r2SCAN ΔSCF on r2SCAN+rVV10 geometries gives a surface Hf atom (bonded to 5 O, and to N of the adsorbate; 1.1 Å below the adsorbate-free surface's top heavy atom) beside the adsorbed product of the step Hf(NMe2)3* → Hf(NMe2)2* + NMe2* (earlier: Hf(NMe2)4 dissociates at its bond to NMe2) on clean (-111)-oriented monoclinic HfO2 surface (surface coverage 0.76 nm⁻²) (remark: its lab check passed, but had no case like this; its calibration, in a metal, may not carry over; the product may have lower forms; less sure for a transition metal in a compound) a core-level Hf 4f7/2 binding energy (from the vacuum level of the adsorbate-free surface, calibrated to one measured line) of 21.54 eV.